Computed values

monoclinic hafnia, Mg_Hf-Ti_Hf complex, charge 0, atom: Ti with 6 O at 1.92 to 2.30 Å, part of the defect by HSE06 ΔSCF on r2SCAN geometries (remark: such values missed their lab check, which had only other elements) -> Ti 2p BE shift referenced to the titanium-on-hafnium defect with charge 0 -0.17 eV
fluorinated (-111) facet of m-ZrO2 carrying 18.0 F per square nanometre, reaction ZrCl* + F* + HCl(g) → ZrCl2* + HF(g) at a top Zr atom (originally bonded to 6 F; already out on the surface, 6.4 Å from its lattice site), in a rebuilt form of the surface, 1.33 nm² cell by HSE06-D3(BJ)//r2SCAN+rVV10 (remark: not checked against measurements; the surface has many rebuilt forms, and lower ones may exist; the surface is metastable, as it has a lower form) -> energy change on ligand uptake 0.17 eV
TiSi in Pnma, Ni migration by the vacancy mechanism, on Ti's site, paired with a vacancy of Ti, axes b < c < a by DFT-r2SCAN -> Bader charge on Ni in the most stable configuration -0.10 e, magnetic moment of Ni in the lowest-energy state 0 μ_B, relaxation volume in the lowest-energy state -6.5 Å³, minimum Ni-Si distance in the ground state 2.44 Å, minimum Ni-Ti distance in the ground state 3.16 Å
a-In–Ga–Zn–O with cation ratio In:Ga:Zn = 2:3:1, O atom (bonded to 1 In, 1 Ga and 1 Zn; 3.98 Å from the defect) at interstitial H (charge +1; as a hydroxyl; nearest metals Zn at 2.3 Å, Ga at 2.6 Å, In at 2.6 Å, In at 2.7 Å and Ga at 2.9 Å) by LAK on r2SCAN geometries (remark: such values missed their lab check; a learned potential made the glass) -> NQCC C_Q for ¹⁷O 5.76 MHz
iridium dioxide (IrO2) in P4_2/mnm, no. 136, vacancy-mediated migration of Sn, on Ir's site, paired with a vacancy of Ir by DFT-r2SCAN (remark: a structure wasn't relaxed in its final electronic state) -> QTAIM (Bader) net atomic charge of Sn at the saddle point 2.60 e, Sn magnetic moment at the saddle point 0 μ_B, relaxation volume ΔV_rel at the transition state 8.5 Å³, nearest tin-oxygen distance at the transition state 2.01 Å
beta-gallium(III) oxide in C2/m, no. 12, W_Ga, charge +1, spin 1, on the Ga site with 6 O at a mean 2.00 Å, about C1 symmetry by DFT-HSE06 -> integrated spin density summed over all Ga sites 0.07 electrons, integrated spin density summed over all O sites 0.41 electrons, integrated spin density summed over all W sites 1.52 electrons
(101) face of α-cristobalite (SiO2) bearing 4.9 single silanols (≡Si–OH) per square nanometre, reaction Zn-O-H* + SiCl4 → Zn-O-SiCl3* + HCl (next cycle's ligand exchange; following O-H* + ZnMe2 → O-ZnMe* + CH4 and then O-ZnMe* + H2O → O-Zn(OH)* + CH4; the grafted Zn is bonded to one O and one OH of the surface), 1.63 nm² cell by transition-state theory on rev-vdW-DF2//r2SCAN+rVV10 (remark: r2SCAN+rVV10 missed its lab check on barriers; a higher saddle may lie on the way; other bonds change too) -> log10 of the pseudo-first-order rate constant (s⁻¹) for reaction of a free site with the gas at 1 Torr and 100 °C 1.9, log10 of the pseudo-first-order rate constant (s⁻¹) for reaction of a free site with the gas at 1 Torr and 200 °C 1.7, log10 of the pseudo-first-order rate constant (s⁻¹) for reaction of a free site with the gas at 1 Torr and 300 °C 1.6, log10 of the pseudo-first-order rate constant (s⁻¹) for reaction of a free site with the gas at 1 Torr and 400 °C 1.6
amorphous In-Zn mixed oxide with a molar In-to-Zn ratio of 1:5, Zn atom (bonded to 4 O; 3.62 Å from the defect) at an O vacancy with one H 4.0 Å away (charge -1; as H on metal; the missing O was bonded to 4 Zn; the metals nearest to the vacant site are In at 1.9 Å, Zn at 2.0 Å, Zn at 2.0 Å, Zn at 2.0 Å and In at 3.2 Å) by LAK on r2SCAN geometries (remark: such values missed their lab check; a learned potential made the glass; it may ionize in a larger cell; metals trap two of the electrons, and in HSE06 such forms are almost never as stable as charge +1) -> ⁶⁷Zn quadrupolar coupling constant C_Q -11.3 MHz
pristine Ru(0001) slab, band of the skeletal bend at C bonded to O, Ru and W (mixed with the skeletal bend at C bonded to O and W; skeletal bend at W bonded to four C and four Ru; the higher in wavenumber of 2 such; one mode per cell) at the reacting site after the step W(CO)5* → W(CO)4* + CO* (earlier: W(CO)6 dissociates at its bond to CO), 1.0 nm² cell by DFT-PBEsol (remark: not checked against measurements; the product may have lower forms) -> IR intensity per cell from the dynamic dipole normal to the surface 0.0 km/mol
wet-chemical Si-H bond oxidation by aqueous H2SO5 in a Si(GeH3)3-H cluster representing SiGe, 3 further explicit waters, etchant at 1 mol/L, its parts already together, one-step oxidation by ωB97M-V/SMD//B3LYP-D4 (remark: this method missed its lab check; the change with temperature is unreliable; B3LYP-D4 and ωB97M-V disagree, so the saddle may be misplaced; probably too high, as this functional overestimates saddles with a long O-O bond) -> Gibbs free energy barrier at 80 °C (largest rise from the reactants or any preceding minimum) 146.1 kJ/mol, log₁₀(k_TST/s⁻¹) per bond (80 °C, [preassociated etchant] = 1 M) -8.7, Gibbs free energy barrier at 130 °C (largest rise from the reactants or any preceding minimum) 155.4 kJ/mol, log₁₀(k_TST/s⁻¹) per bond (130 °C, [preassociated etchant] = 1 M) -7.2
bare MgO(100), one impact of a neutral 35 eV Ar atom, incident along the normal, aimed at a point 0.1 Å from the highest Mg atom, on a line that passes 0.10 Å from Mg at the top and 0.09 Å from O 2.1 Å below the top, slab at 0 K by r2SCAN molecular dynamics (remark: the total energy wasn't well conserved; one trajectory, not a mean) -> maximum recoil energy E_r,max of Mg slab atoms 19.70 eV, maximum recoil energy E_r,max of O slab atoms 16.50 eV
pristine Mo(110) slab, band of the O-C stretch of CH3 bonded to O (one mode per cell) at the reacting site before the step OMe* → H2C=O* + H* (earlier: OMe is adsorbed alone), 1.1 nm² cell by DFT-PBEsol (remark: such values missed their lab check in r2SCAN+rVV10) -> harmonic vibrational frequency 1007 cm^-1
(Zn, Zr) co-doped layered hexagonal AlN with 8.33% Zn and 8.33% Zr on the cation sites, layers held flat, clamped to the wurtzite phase's (0001) plane at 0% biaxial strain, one quasi-random Al40Zn4Zr4N48 cell by r2SCAN+rVV10 -> crystal volume per cation-sublattice site 19.71 Å³, c/a axial ratio 1.436, mean in-plane stress (tensile positive) -27.8 GPa
wurtzite AlN in P63mc, Zr on Al's site next to a vacancy of N, charge 0, spin 1, about Cs symmetry, nucleus: Al with 4 N at 1.87 to 1.90 Å, 5.31 Å from the atom with the most spin, mean of 2 alike by DD-PBE0 on HSE06 geometries -> ²⁷Al quadrupolar coupling constant 1.88 MHz, spin density integrated over the atom's Voronoi cell 0.007 electrons
the aqueous equilibrium [Sn(C3H3O4)(H2O)3]⁺ ⇌ [Sn(C3H2O4)(H2O)2] + H2O + H⁺, ligand, in any protonation state: malonate by PBE0-D3(BJ)/SMD//B3LYP-D4 with 12 explicit outer waters (remark: the same calculation in ωB97M-V/SMD missed its lab check; the method's mean absolute error on like measurements is 2.2 log units) -> acid dissociation constant (pKa) at 25 °C 1.9
a-In–Ga–Zn–O with cation ratio In:Ga:Zn = 5:1:3, In atom (with a share of the trapped electrons; neighbours O at 2.14, 2.17, 2.23 and 2.30 Å; nearest metal In at 2.92 Å; 1.81 Å from the defect) at an O vacancy holding one H (charge -1; as H on metal; the missing O was bonded to 4 In; nearest metals In at 1.8 Å, In at 1.9 Å, In at 2.1 Å, In at 2.8 Å and Ga at 3.7 Å) by HSE06 on r2SCAN geometries (remark: such values missed their lab check, which had only other elements; a learned potential made the glass; it may ionize in a larger cell; metals trap two of the electrons, and in HSE06 such forms are almost never as stable as charge +1) -> ¹¹⁵In quadrupolar coupling constant C_Q 222 MHz, electric-field-gradient (EFG) asymmetry η 0.48
[Ba(NO3)(OH)(H2O)7] (solvent: water), roughly tricapped trigonal prismatic, singlet, ligand bound by 1 O; ligand, in any protonation state: nitrate by ωB97M-V/SMD//B3LYP-D4 with 12 explicit outer waters -> total IAO charge on the outer water molecules 0.03 e
(0001)-oriented α-Al2O3 with its surface hydroxylated to 15.3 bridging OH per nm², C atom (in a molecule with no bond to the surface; bonded to 2 H and 2 C; one of 2 alike) of intact adsorbed trimethyl(pyrrolidino)silane, coverage 0.73 per nm² by HSE06 ΔSCF on r2SCAN+rVV10 geometries (remark: its lab check passed, but had no case like this) -> binding energy E_b of the carbon 1s level with respect to the vacuum level of the surface without adsorbates (calibrated to one measured line) 289.52 eV
gas-phase complex formed between In(CH3)3 and (CH3)3CNH2 before protolysis releases CH4 and leaves In((CH3)3CNH)(CH3)2, singlet by ωB97X-D3(BJ) -> distance between the In and C atoms whose bond is broken in the reaction 2.17 Å, In-C Mayer bond order (bond broken by the reaction) 1.03, distance between the H and N atoms whose bond is broken in the reaction 1.02 Å, H-N Mayer bond order (bond broken by the reaction) 0.96, In-N bond distance (bond that forms during the reaction) 2.40 Å, In-N Mayer bond order (bond formed by the reaction) 0.25
TiO2:Ga,Cl (rutile, 1 Ga_Ti + 1 Cl_O in 16 f.u.), lowest arrangement found, stress-free, space group Cm, the ideal rutile cell's axes a ≤ b, single domain at 0 K and fixed strain by DFT (LDA) (remark: the same calculation in r2SCAN+rVV10 missed its lab check; the rutile cell can't hold a distortion that may lower it; the cell is polar, so this may be a frozen ferroelectric's response; undoped rutile TiO2 comes out much too soft) -> Tr(ε_static)/3 188, static κ along the a axis 103, b-axis static dielectric constant 103, static dielectric constant along c 356
missing O atom near the interface of amorphous SiO2 with amorphous InGaZnO4, 1.5 Å into the amorphous SiO2 from interface 2 by DFT-r2SCAN (remark: one site in one model; one charge is only metastable; includes a wider rearrangement of the stack; the carrier is trapped on other atoms nearby; an unsure charge correction; the same calculation in HSE06 missed its lab check) -> trap energy E_T − E_V for the +2/0 transition, with respect to the a-InGaZnO4 valence band 3.17 eV
h-boron nitride, C_N-Si_B complex, at the measured lattice, charge 0, atom: C with 2 B at 1.47 Å and 1 Si at 1.64 Å, part of the defect by PBEsol ΔSCF on r2SCAN geometries (remark: such values missed their lab check) -> C 1s BE shift referenced to the carbon-on-nitrogen defect with charge -1 1.85 eV
free-standing rock-salt (Fm-3m) GaN(100) slab with 8 cation layers, 2×2 cell, with 2 H2O taken up on each face per 36 Å² cell by PBEsol on r2SCAN+rVV10 geometries (remark: not checked against measurements) -> parent-phase energy above bulk wurtzite (P63mc) 873.2 meV per cation
rocksalt-structured GaN with 4.17% of its cation sites taken by Li and 4.17% by Nb, stress-free, one quasi-random Ga44Li2Nb2N48 cell by DFT-r2SCAN (remark: not checked against measurements) -> cell parameter a 4.236 Å
reaction of the silicon oxynitride model cluster Si(OSiH3)2(NH2)-NHSiH3 with aqueous H2F3⁻ to break the Si–N bond, 3 further explicit waters, etchant at 1 mol/L, associative path by LC-ωPBE-D3(BJ)/SMD//B3LYP-D4 (remark: this method missed its lab check) -> reactant-complex free energy at 25 °C, referenced to the free reactants 16.8 kJ/mol, G(TS1) − G(separated reactants) for Si–F formation at 25 °C 29.5 kJ/mol, Gibbs free energy of the first intermediate (adduct) relative to the separated reactants at 25 °C -27.4 kJ/mol, free energy of intermediate 2 (an adduct) with respect to the isolated reactants at 25 °C -4.8 kJ/mol, TS3 free energy referenced to the free reactants (Si-F bond making, 25 °C) 18.7 kJ/mol, free energy of adduct intermediate IM3 with respect to the isolated reactants at 25 °C -58.2 kJ/mol
pristine tantalum (110) substrate, surface Ta atom (bonded to 10 Ta, and to 2 C and O of the adsorbate; level with the adsorbate-free surface's top heavy atom) beside the adsorbed product of the step W(CO)5* → W(CO)4* + CO* (earlier: W(CO)6 dissociates at its bond to CO), coverage 0.81 per nm² by PBEsol ΔSCF on r2SCAN+rVV10 geometries (remark: its lab check passed, but had no case like this; the product may have lower forms) -> Ta 4f7/2 core-level binding energy (CLBE, Fermi-level reference, aligned to one measured peak) 22.07 eV, Ta 4f7/2 chemical shift referenced to the substrate's own Ta 4f7/2 line 0.50 eV
clean Si(111)(2×2), adatom–rest-atom model, C atom (bonded to 3 H and C) of intact adsorbed acetic acid, coverage 0.65 per nm² by r2SCAN on r2SCAN+rVV10 geometries (remark: the real surface's full reconstruction is left out; at best metastable, as a reacted form is lower; a bond of the surface opens) -> ground-state Bader charge of C 0.00 e, Bader charge on C in the core-hole state, including the charge of the hole -1.13 e, adsorbate Bader electron gain in the core-hole state (overstates charge transfer) 0.25
tetragonal P4mm PbZr0.5Ti0.5O3(001) ferroelectric capacitor with Pd(001) electrodes under short-circuit boundary conditions, 17 cation planes thick, ending in (Zr,Ti)O2, ordered alloy, fcc Pd strained to fit the film, abrupt single-domain model by HSE06 band edges on the r2SCAN+rVV10 line-up (remark: this method missed its lab check; sensitive to spin) -> electron Schottky barrier height with polarization pointing away from the interface 2.00 eV, φ_Bn at the interface where P points from the film into the electrode 0.82 eV, depth of the valence-band maximum below the electrode Fermi level (P away from the interface) 1.55 eV, φ_Bp at the interface where P points from the film into the electrode 2.73 eV
a-In–Ga–Zn–O with cation ratio In:Ga:Zn = 3:1:2, O atom (bonded to 3 In and 1 Ga; 3.52 Å from the defect) at interstitial H (charge -1; as H on metal; nearest metals Zn at 1.7 Å, In at 1.9 Å, In at 2.2 Å, In at 2.8 Å and In at 3.2 Å) by HSE06 on r2SCAN geometries (remark: such values missed their lab check; a learned potential made the glass; usually not the lowest form at this charge) -> NQCC C_Q for ¹⁷O 4.62 MHz
diamond (carbon), B_C-Mg_C complex, charge 0, Cs but nearly C3v symmetry, local vibrational mode: the highest of 2, mainly a stretch of C-B by HSE06 at r2SCAN's lattice -> harmonic frequency 1414 cm^-1
cubic gallium(III) arsenide, Ta_Ga, charge +1, 1 unpaired electron, no free-carrier scattering, 1e20 defects/cm³ by r2SCAN + T-matrix and Boltzmann transport (remark: this method missed its lab check on dopants that give free carriers; the defect's scattering is probably a little low; leaves out scattering by the defect's spin or reorientation; the force constants are rough; sensitive to a small gap between the defect's levels) -> phonon thermal conductivity at 300 K with defect-induced force-constant changes but no mass difference 22.5 W/(m·K)
bare Pd(111), ordered monolayer of the phosphonic acid C10H6F17O3P (R-PO(OH)2 → RPO3H* + ½ H2, R = 1H,1H,2H,2H-perfluorodecyl), 3.81 molecules per nm², 1 per cell by optB88-vdW on rev-vdW-DF2 geometries (remark: not checked against measurements; r2SCAN+rVV10's magnetism here may be an artefact) -> reaction energy per molecule relative to the uncoated surface and gas-phase molecules (negative = favorable) -2.22 eV